Computed values

Crystal; Case; Method; Remark; Result
bare, unpassivated (-111) surface of the monoclinic polymorph of ZrO2; W atom (bonded to 6 F, and to O of the surface) of intact adsorbed WF6, coverage 0.75 per nm²; HSE06 ΔSCF on r²SCAN+rVV10 geometries; "not checked against measurements; at best metastable, as a reacted form is lower; less sure, as electrons probably drifted into a level that the hole pulls down; less sure for a transition metal in a compound"; W 4f7/2 XPS peak shift in binding energy, referenced to W with 6 bonded F neighbours in WF6 vapour -3.07 eV
amorphous oxide with a metal composition of In:Ga:Zn = 3:1:1; O atom (neighbours Ga at 1.82 Å (which has 4 O), Zn at 1.97 Å (4 O), In at 2.11 Å (5 O)), defect-free, quenched sample 7, 1 eV broadening, energy scale calibrated to ZnO's measured peak; r²SCAN with a full core hole; "such values missed their lab check; a learned potential made the glass"; "oxygen K-edge XAS onset (0.25 Mb cross-section threshold) 532.02 eV; normalized first moment of the O K-edge XAS spectrum over 528–548 eV 538.41 eV; position of the 1st of 3 absorption peaks at the O K edge 534.4 eV; O K-edge XAS peak position (peak 2 of 3) 536.2 eV; energy of the 3rd of 3 absorption maxima at the oxygen K edge 541.3 eV"